DFT results

With DFT (r2SCAN), we obtain for tetragonal Sc₃RhAl₂ [No. 123] a reflectance at 450 nm of 49 %, a reflectance at 550 nm of 58 %, a reflectance at 633 nm of 58 % and a reflectance at 650 nm of 58 %.
With r2SCAN+SOC, we obtain for cubic Cs₂LiYAt₆ [No. 225] a VB spin splitting of 0.00 meV, a linear-in-k valence-band spin-splitting parameter of 0.00 eV Å, a spin-splitting energy ΔE (CB) of 0.00 meV and a CB spin-splitting coefficient α of 0.00 eV Å.
Calculations on orthorhombic ZrRh [No. 63] with DFT (r2SCAN) (remark: metallic, and in good metals electrons carry most of the heat) yield a ratio of bulk to shear moduli (K/G) of 3.14, a longitudinal wave velocity of 5.26 km/s, a sound velocity vT (shear mode) of 2.49 km/s, a mean sound velocity vm of 2.80 km/s, a Debye temperature TD of 318 K and a glass limit of κ_lat of 0.83 W/(m·K). In experiments on ZrRh (phase not stated), the Debye temperature is 300 K (calorimetric).
With DFT (r2SCAN), we obtain for trigonal ScTi₃Sn₂C₂ [No. 156] a theoretical band-gap energy (incl. SOC) of 0.00 eV.